Calculated properties

Within DFT-r2SCAN, Ti2Cr2C3 (R-3m) is found to have a formation energy per atom of -0.55 eV per atom.
BaPt4As6 (C2/c) was studied in DFT-r2SCAN, where its formation energy per atom equals -0.78 eV per atom.